Within PBEsol+DMFT at 600 K, V$_{2}$SiO$_{4}$ (Fddd) is found to have a relative contribution of one type of magnetic ion to the states at the poorer band edge (DMFT) of 87 %.
CaFe2O3 (Pmmn) was studied in PBEsol+DMFT at 600 K, where its relative contribution of one type of magnetic ion to the states at the poorer band edge (DMFT) equals 0.00 %.
MgFeO$_{2}$ (Fddd) was studied in PBEsol+DMFT at 600 K, where its relative contribution of one type of magnetic ion to the states at the poorer band edge (DMFT) equals 87 %.
Fe$_{2}$SiO$_{4}$ (I$\bar{4}$2d) was studied in PBEsol+DMFT at 600 K, where its relative contribution of one type of magnetic ion to the states at the poorer band edge (DMFT) equals 0.00 %.